First-principles data

| formula | symmetry | case | method | result |
|---|---|---|---|---|
| In2BiSbS2 | Cm | -3% strain along [010], no Poisson relaxation | DD-r²SCANH | calculated smallest direct gap 1.517 eV |
| kyawthuite (SbBiO4) | C2/c | - | DFT-r2SCAN | calculated smallest direct gap 2.974 eV |
| K2TlVSe4 | I-42m | +2% uniaxial strain along [001], other dimensions held | DFT-HSE06 | calculated smallest direct gap 2.179 eV; energy difference ΔE with respect to the unstrained lattice 1.854 meV per atom; σ (uniaxial, tension positive) 0.926 GPa |
| NbRuAs | F-43m | on the lattice of NbRuSb | DFT-r2SCAN | calculated smallest direct gap 1.613 eV |
| YSc2In2N5 | Imm2 | - | DFT-HSE06 | calculated smallest direct gap 2.387 eV |
| ZnSc2SeTe3 | P1 | - | DFT-HSE06 | calculated smallest direct gap 2.312 eV |
| NaIrSSe | R3m | - | PBE0 | calculated smallest direct gap 2.128 eV |
| Ba2LaO3F | P4/nmm | - | r²SCAN+D3(BJ)-ATM | calculated smallest direct gap 2.942 eV |
| ordered K2S0.5Se0.5 | P4/mmm | - | DFT-PBEsol | calculated smallest direct gap 2.194 eV |
| CdInPSe | R3m | - | PBE0 | calculated smallest direct gap 1.804 eV |
| MgBiO3 | R-3 | (10-10) biaxial strain, ε = +1% | DFT-r2SCAN | calculated smallest direct gap 1.363 eV |
| Ga6AlAs7 | I-4m2 | - | DFT-PBEsol | calculated smallest direct gap 0.596 eV |
| Bi4As2Se3 | P-3m1 | uniaxial strain ∥ [1-100]: -1% | HSE06+D3 | calculated smallest direct gap 0.815 eV; energy difference ΔE with respect to the unstrained lattice 0.853 meV per atom; σ (uniaxial, tension positive) -0.851 GPa |
| Na7TaO6 | R3 | - | DD-RSH-CAM | calculated smallest direct gap 6.435 eV |
| Ca6S5 | C2/m | - | HISS | calculated smallest direct gap 1.174 eV |
| PbCdSn2Se4 | C2/m | (010) biaxial strain, ε = +3% | r²SCAN+rVV10 | calculated smallest direct gap 0.815 eV |